Q: What does HSE06@PBE give for rhombohedral LiAgTaNbO6 (R3) (+1% uniaxial strain along [1-100])?
A: The calculated E_g is 4.03 eV.